Calculated properties

| Compound | Symmetry | Case | measured | Method | Remark | Result |
|---|---|---|---|---|---|---|
| Cu3ZrO5 | #2 | - | - | r2SCAN+U | - | magnetization M 0.0 μ_B/atom |
| ScWAs3 | P-1 | - | - | r2SCAN+rVV10 | - | D_calc 8.16 g/cc; formation energy ΔEcp relative to the most competing phases 100 meV/atom; cohesive energy per atom 4.96 eV/atom; DOS at the Fermi level 0.32 per eV per atom |
| YMo4N5 | #12 | - | - | r²SCAN | the magnetic order is undecided | largest local moment 0.27 μ_B; μ_0M_s 0.00 T; magnitude of the spin polarisation of the Fermi-level density of states 0.00 %; energy change from FM to the most stable non-FM ordering -1 meV per magnetic atom |
| Y4RuTe | #62 | - | - | r²SCAN | - | formation energy per atom -0.7 eV/atom |
| cubic RuTe2 | - | - | density = 9.066 g/cm³ (pyrite) | r2SCAN+rVV10 | - | D_calc 8.96 g/cc; cohesive energy per atom 4.31 eV/atom |
| BaLa5Ga3 | #62 | - | - | r²SCAN | - | D_calc 5.76 g/cc; formation energy ΔEcp relative to the most competing phases 66 meV/atom; cohesive energy per atom 3.79 eV/atom; DOS at the Fermi level 0.64 per eV per atom |
| Mn3Co4Pt | P-6m2 | no spin | - | r²SCAN | - | incompressibility 291 GPa |
| Fe7CoRh6 | #148 | transition: Curie | - | r2SCAN linear response, Monte Carlo | - | Curie temperature from linear-response exchange parameters 1136 K |
| Nb6Mn6BeSi3As2 | P21/m | - | - | r²SCAN | - | theoretical band-gap energy 0.0 eV |
| Mg2CdBi2 | #164 | start: HSE06 | - | G0W0@HSE06 with spin-orbit coupling | - | energy margin of the topological classification (G0W0) 0.21 eV; E_inv (G0W0, negative for inverted bands) -0.85 eV; lasting inversion energy E_inv at the G_0W_0 level -0.21 eV |
| MnNbP2O6 | #2 | - | - | r2SCAN+U+rVV10 | the magnetic order is undecided | largest local moment 4.24 μ_B; energy change from FM to the most stable non-FM ordering -11 meV per magnetic atom |
| MoMn3As3 | P4/nmm | - | - | r2SCAN+rVV10 | - | formation energy per atom -0.2 eV/atom |
| LiGa2AsS2 | #119 | - | - | HSE06 | - | theoretical smallest direct band-gap energy Eg,dir 2.02 eV |
| AgAsSe3 | I4/mmm | - | - | r2SCAN+rVV10 | - | magnetization M 0.0 μ_B/atom |
| YScHfO5 | #9 | - | - | r²SCAN | - | formation energy per atom -3.7 eV/atom |
| MgCN2 | R-3m | - | - | r2SCAN, of the electrons alone, at long wavelengths | - | refractive index 1.794; birefringence δ 0.508 |